Cr3Sn [Pm-3n]
functional: MACE-MPA-0 (machine-learned potential)
lowest ω_opt(Γ) (< 0 if imaginary): 79.93 cm⁻¹

LiCdBN2 [I-4m2]
functional: PET-OMAD-S (machine-learned potential)
lowest ω_opt(Γ) (< 0 if imaginary): 148.5 cm⁻¹